r2SCAN+rVV10 with HSE06 band edges predicts that Pr replacing As (PrAs) in orpiment (As2S3) (P21/c) (4e Wyckoff site, (x, y, z) = (0.1, 0.31, 0.23)) (remark: further charges may be stable) has a number of unpaired non-4f electrons (q = +2) of 0.00, a number of unpaired non-4f electrons (q = 0) of 0.00 and a number of unpaired non-4f electrons (q = -1) of 1.
r2SCAN with HSE06 band edges predicts that N replacing O (NO) in PbAs2O6 (P-31m) (growth conditions most conducive to defect formation) has an E_form at the VBM (q = +1) of 3.63 eV, an E_form at the VBM (q = 0) of 3.91 eV and an E_form at the VBM (q = -1) of 5.06 eV.
r2SCAN meta-GGA predicts that Ba3Bi2O7 (I4/mmm) has a calculated band gap including spin-orbit coupling of 0.00 eV.
r2SCAN+rVV10 on a learned potential's paths gives Sr vacancy diffusion in Sr4Bi2O (I4/mmm) (ion charge: 2, path: the easiest that leads in all three directions) a migration energy for three-dimensional diffusion of 1.36 eV.
r2SCAN meta-GGA gives the (22-1) face of M-LiTa3O8 (terminated by O over O, 2 O, O, O and LiTa3) an outward shift δz of outer O atoms with respect to mid-slab of -0.09 Å.
r2SCAN meta-GGA predicts that the (0001) face of NiAs-type MnSb (terminated by a half layer of Sb over Mn) has a work function Φ of 4.8 eV.
r2SCAN meta-GGA predicts that Sn migration by the interstitial mechanism in Ga2O3 (C2/m) (β-phase, charge +2) has a migration energy barrier along the [0 1 0] direction of 1.14 eV, an upper-bound migration barrier for 2D percolation within the (0 0 1) plane of 2.13 eV and an upper bound for the barrier height of long-range 3-D migration of 2.15 eV.
r2SCAN meta-GGA gives the (001) face of Y3Co2Ge4 (C2/m) (terminated by a half layer of Ge over Y) a surface energy γ̄ (mean of top and bottom surfaces) of 1.23 J/m^2 and a mean direction-averaged surface stress (tensile positive) of 1.5 N/m.
r2SCAN+rVV10 with HSE06 band edges gives Fe on Sn's site in AgCuCdSnSe4 (I-4) (in the growth that favours it most) (remark: further charges may be stable) a defect formation enthalpy with the Fermi energy at midgap of 0.70 eV.
r2SCAN meta-GGA predicts that a dilute Ga solute in ZrGe2 (Cmcm) (remark: it replaces Ge) has a dissolution energy at saturation of -0.13 eV and a volume difference relative to the pure host of -1.6 Å³ per solute atom.
HSE06 hybrid DFT gives In on Cd's site in CdSc2Se4 (Fd-3m) a (1+/0) thermodynamic transition level above the valence band edge of 1.34 eV and a (1+/0) thermodynamic transition level below the conduction band edge of 0.01 eV.
PBE0 gives C replacing O adjacent to Na at an interstitial site (C_O–Na_i) in quartz (SiO2) (P3221) an association energy for C_O′ + Na_i• → (C_O-Na_i)× (isolated defects minus complex) of 1.54 eV and an association energy for C_O′′ + Na_i• → (C_O-Na_i)′ (isolated defects minus complex) of 2.88 eV.
r2SCAN meta-GGA predicts that the (110) face of ScZr3N (Pm-3m) (terminated by a half layer of ScZrN over 2 Zr) has an E_surf of 1.9 J/m^2.
r2SCAN+rVV10 predicts that VBSe3 (R-3) has a single-layer thickness (outermost atoms, center to center) of 3.05 Å, a lattice strain on going from bulk to free-standing monolayer of -0.7 %, a basal spacing of the crystal of 5.97 Å and a shortest distance between atoms in adjacent layers of 3.56 Å.
r2SCAN meta-GGA gives a random substitutional alloy of Sc2S0.75Se2.25 (Fddd) an E_form of -2.0 eV atom⁻¹.
r2SCAN+rVV10 gives the (10-11) surface of K3As (P63/mmc) (ending in K over 2 K, from the bulk band edges) an E_vac − E_VBM of 2.1 eV.